Calculated properties

| Compound | Symmetry | Case | Functional | Remark | ¹⁰⁷Ag isotropic hyperfine parameter A<sub>iso</sub> [MHz] | Anisotropic ¹⁰⁷Ag hyperfine constant b (A<sub>∥</sub> = a + 2b) [MHz] |
|---|---|---|---|---|---|---|
| wurtzite ZnO | P63mc | Ag on Zn's site next to N on O's site, charge +2, spin 1, about Cs symmetry, nucleus: Ag with 1 N at 2.13 Å and 2 O at 2.25 Å, part of the defect, 2.13 Å from the atom with the most spin | DD-PBE0 on HSE06 geometries | transition-metal guests' couplings missed their lab check; the orbital term is left out, and may be large | -52.1 | -5.95 |
| Ge | - | Ag on a lattice site (Ag<sub>Ge</sub>), at the measured lattice, charge -2, spin 1/2, about Cs symmetry, nucleus: Ag with 4 Ge at 2.43 to 2.48 Å, part of the defect, 2.48 Å from the atom with the most spin | PBEsol on HSE06 geometries | transition-metal guests' couplings missed their lab check; probably depends on the cell's size; sensitive to the k-mesh; rough, as it's sensitive to the k-mesh; the orbital term is left out, and may be large | 1.57 | -9.94 |